| crystal | space group | system | observed | method | remark | result |
|---|---|---|---|---|---|---|
| ordered CaHf0.5Zr0.5S3 | Pmc2_1, #26 | - | - | DFT (PBEsol) | - | average distance between Hf and its 6 nearest neighbours 2.531 Å |
| Al3In | I4/mmm | Pb substituting for Al (site 2 of 2), 1 in 24 | - | DFT (PBE) | doubtful: it includes the strain energy of another functional's geometry | ΔE_sub 0.75 eV |
| CuSnO2 | P4mm, #99 | - | - | rVV10 | - | lattice parameter a 3.865 Å; unit-cell parameter c 4.326 Å; volumetric mass density 5.503 g/cm3; average nearest-neighbour interatomic distance 2.046 Å; average interlayer spacing 4.326 Å |
| RuWO4 | Cmmm, #65 | - | - | r2SCAN meta-GGA | - | formation energy per atom -1.69 eV atom⁻¹ |
| Ge3C | R3m, #160 | - | - | DFT (PBE) | - | lattice parameter a 3.663 Å; unit-cell parameter c 18.40 Å; volumetric mass density 5.357 g/cm3; average nearest-neighbour interatomic distance 2.144 Å; shortest interatomic distance 2.008 Å |
| Mg3CuO4 | Pm-3m | Fe substituting for Mg, 1 in 12 | - | DFT (PBEsol) | doubtful: a missing or small moment may come from starting with too little spin, or none | total magnetic moment per cell 4.658 μB |
| RbCsSe | P4/nmm, #129 | (100)-oriented surface, film thickness 5.7 Å | - | HSE06@PBE | - | EA 1.29 eV |
| ordered Ge0.5Si0.5O2 | P2_1/c, #14 | (010)-oriented surface, film thickness 4.3 Å | - | HSE06@PBE | - | calculated energy gap 4.96 eV |
| PbSe | Cmcm, #63 | - | PbSe (Fm-3m): band gap = 0.28 eV (300 K) | HSE06@PBE | - | calculated energy gap 1.17 eV |
| ZrHf2Si3N8 | P1, #1 | - | - | r2SCAN meta-GGA | - | m_e* 1.04 mₑ |
| orthorhombic ZnCl2 | - | (100)-oriented surface, film thickness 9.6 Å | - | TPSS | - | EA 3.58 eV |
| Al2SrSi2 | P-3m1, #164 | zinc on the aluminum site, on 1 of 12 sublattice sites | - | r2SCAN meta-GGA | - | D(E) averaged from about 0.4 eV below to about 0.4 eV above E_F 0.141 states/eV per atom |